Simulation summary

According to mBEEF, FePtSi (space group P63/mmc) (remark: doubtful: it includes the strain energy of another functional's geometry) has a formation enthalpy of -0.4 eV per atom.
According to HSE, LaTlSeTe (space group R3m) has a calculated band-gap energy of 1.9 eV.
At the GGA-PBEsol level, SnHg3S4 (space group P-43m) (biaxially strained by +1% in the (001) plane) (remark: doubtful: the gap is so narrow that the bands may be inverted) shows a harmonic mean of the directional hole effective masses of 0.975 mₑ.
At the GGA-PBEsol level, FeTi2Si2 (space group P4/mbm) (biaxially strained by +0.5% in the (100) plane) shows an atomic volume of 14 Å³/atom.
At the HSE level, Sr4SeTe3 (space group Cmmm) (under uniaxial strain of -1.2% in the [100] direction) shows an a of 9.218 Å, a unit-cell parameter b of 13.20 Å, a unit-cell parameter c of 4.686 Å, a crystallographic density Dx of 4.731 g/cm³, an average nearest-neighbour interatomic distance of 3.256 Å and a shortest Te–X distance (X in the first shell) of 3.287 Å.
According to r²SCAN, Cs6OSe2 (space group P-3m1) has a formation enthalpy of -1.2 eV per atom.
According to r²SCAN, LaCr4Se8 (space group R-3m) (NSP calculation) has a DOS within ~0.4 eV of EF of 1.505 states/eV per atom and a total energy with respect to the ferromagnetically initialized calculation of 1886 meV per Cr atom.
At the r²SCAN level, Ru2Ir3Ag3 (space group Pmm2) (remark: doubtful: it includes the strain energy of another functional's geometry) shows a formation enthalpy of 0.4 eV per atom.
At the PET-OMat-S (machine-learned potential) level, Pd2NiSn4 (space group R-3m) (under uniaxial strain of +1.5% in the [1-100] direction) shows an energy relative to the unstrained structure of 0.659 meV atom⁻¹ and a uniaxial stress (tension positive) of 0.666 GPa.
According to PET-OMat-S (machine-learned potential), Zr3SiAs (space group Cmcm) has a lowest zone-centre optic mode frequency (negative when imaginary) of 75.50 cm⁻¹.
At the HSE level, Hf2FeIn (space group P4/mmm) shows a bulk elastic modulus of 124 GPa.
At the HSE level, TiNb2AlC2 (space group P63/mmc) (on the lattice of TiMo2AlC2) shows a DOS within ~0.4 eV of EF of 0.208 states/eV per atom, a G_VRH of 188.1 GPa, a VRH-averaged elastic modulus E of 464.7 GPa, an elastic modulus C11 of 550.5 GPa, an elastic modulus C12 of 168.4 GPa and an elastic modulus C13 of 181.2 GPa.
At the r²SCAN level, Ga2TeSe2 (space group P1) (-2.4% biaxial strain in the (001) plane) shows a longest Se bond length in the first coordination shell of 2.478 Å and an εzz (z normal to the (001) plane) of 0.709 %.
According to MS2, Na2TlPS4 (space group I-42m) has an atomic volume of 25 Å³/atom.
At the r²SCAN level, HfZr3Si2C6 (space group P3m1) shows a crystallographic density Dx of 5.602 g/cm³, an average nearest-neighbour interatomic distance of 2.030 Å, an a of 3.427 Å, a unit-cell parameter c of 16.92 Å and an average nearest-neighbor distance at the 4-coordinate Zr site of 2.160 Å.
According to PET-MAD-S 1.6 (machine-learned potential), Ga4NP2Sb (space group Pm) has a bulk elastic modulus of 78 GPa.